We ran PBEsol on rescaled r2SCAN geometries on (111) cleavage with Os replacing Cu atoms at the fracture plane in cubic Cu (space group Fm3̄m) (Γ_Os = 4.52 nm⁻² (1 per 4 primitive 2D cells), cell charge q = 0, cleaved between atomic planes spaced by 2.06 Å) (remark: the same calculation in r2SCAN missed its lab check; may be of another magnetic state) and found that its E_seg per Os atom (bulk → relaxed cleavage surface, negative values weaken cohesion) is 0.52 eV and its change in relaxed work of separation ΔW_sep/W_sep,0 relative to the pure crystal is 11.4 %.